DFT results

Q: What does revPBE+D3(BJ) give for a free-standing 2D crystal of LaOI (No. 129) (layer count 1)?
A: The valence band maximum below the vacuum level is 6.48 eV.

Q: What does HSE06+D3(BJ) give for a (10-10)-oriented surface of ZnMgO2 (No. 166) (thickness t = 3.5 Å)?
A: The valence band maximum below the vacuum level is 6.39 eV.